First-principles data

Na2K3RbAs2 [P3m1], neutral Na on the K site (next to 4 As, 3 K, 3 Na and 1 Rb), 32-atom supercell / BEEF-vdW / calculated ε(lowest unoccupied) − ε(highest occupied) 0.183 eV
Ba2GeBi2 [C2/m], Sr substituting for Ba (10-fold site), site fraction 1/12 / HSE06 / calculated ε(lowest unoccupied) − ε(highest occupied) 0.000 eV
alpha-GeSe [Pnma], Nb substituting for Ge, 25% Nb / HSE06 (remark: doubtful: a missing or small moment may come from starting with too little spin, or none) / calculated ε(lowest unoccupied) − ε(highest occupied) 0.000 eV
InGa5PAs5 [P2], Fe substituting for Ga (site 2 of 3), 1 in 10 / PBEsol (remark: doubtful: the moment doesn't fit the electron count, so bands are partly filled on this k-mesh) / calculated ε(lowest unoccupied) − ε(highest occupied) 0.000 eV
SnAg2MgS4 [P-42m], Cd substituting for Ag, site fraction 1/8 / PBEsol / calculated ε(lowest unoccupied) − ε(highest occupied) 0.000 eV
Pb4Se3Te [Cmmm], neutral Pb interstitial, 32-atom supercell / LC-ωPBE / calculated ε(lowest unoccupied) − ε(highest occupied) 3.633 eV
CdO [Pmmn] / revTPSS / calculated ε(lowest unoccupied) − ε(highest occupied) 0.000 eV
PbCuF6 [P-1] / PBEsol / calculated ε(lowest unoccupied) − ε(highest occupied) 0.000 eV
GaCd2NaO4 [I-42m], neutral Na vacancy, 40-atom supercell / DD-RSH-CAM / calculated ε(lowest unoccupied) − ε(highest occupied) 0.000 eV
AsTeS2 [P1], I substituting for S (site 1 of 4), 25% I doping / HSE06+D3(BJ) / calculated ε(lowest unoccupied) − ε(highest occupied) 0.000 eV
LaAgO [P4/nmm] / HSEsol / calculated ε(lowest unoccupied) − ε(highest occupied) 0.000 eV
BaS [R-3m], neutral S vacancy, 32-atom supercell at +0.8% (111) epitaxial strain / LDA / calculated ε(lowest unoccupied) − ε(highest occupied) 0.000 eV
Ni3PtO6 [R3], neutral Pt on the Ni site (site 3 of 3), 40-atom supercell / HLE16 / calculated ε(lowest unoccupied) − ε(highest occupied) 0.016 eV
Cr2MnSe4 [P-1], neutral Cr vacancy, 28-atom supercell / TASK (remark: doubtful: the moment doesn't fit the electron count, so bands are partly filled on this k-mesh) / calculated ε(lowest unoccupied) − ε(highest occupied) 0.000 eV
CuSO4 [Pnma] / HSE12s (remark: not the ground state) / calculated ε(lowest unoccupied) − ε(highest occupied) 5.149 eV / maximum site-projected spin moment 0.867 μ_B; vs measured: ordered moment 0.83 μB (for Cu, 4.2 K)
Al2Ga6N3As5 [P1] / TM / calculated ε(lowest unoccupied) − ε(highest occupied) 0.000 eV
AlInPSb [R3m], neutral P vacancy (next to 3 Al and 1 In), 32-atom supercell / r²SCANh / calculated ε(lowest unoccupied) − ε(highest occupied) 0.000 eV
In6GaN7 [Imm2], neutral O interstitial, 28-atom cell / SCAN+rVV10 / calculated ε(lowest unoccupied) − ε(highest occupied) 0.000 eV
SrCuBi [P63/mmc], Pd substituting for Cu, 1 in 8 / vdW-DF2 / calculated ε(lowest unoccupied) − ε(highest occupied) 0.000 eV
Sr4GeTeI2 [P2/m] / PBEsol+D3(BJ) / calculated ε(lowest unoccupied) − ε(highest occupied) 0.170 eV
Sn2Zn2AsSb3 [C2], Si substituting for Sn, site fraction 1/8 / PBEsol+D3(BJ) / calculated ε(lowest unoccupied) − ε(highest occupied) 0.036 eV
Ga6NP3As2 [P1], neutral N on the P site (site 2 of 3), 24-atom supercell / HSE06 / calculated ε(lowest unoccupied) − ε(highest occupied) 0.103 eV
GeSi3 [P-4m2], neutral Ge vacancy (site 1 of 2), 48-atom supercell / GFN1-xTB (tight binding) (remark: doubtful: a label or description may not fit the structure that was computed) / calculated ε(lowest unoccupied) − ε(highest occupied) 0.000 eV
Chevrel-phase Mo3Te4, Ti substituting for Mo, site fraction 1/12 / vdW-DF2 / calculated ε(lowest unoccupied) − ε(highest occupied) 0.000 eV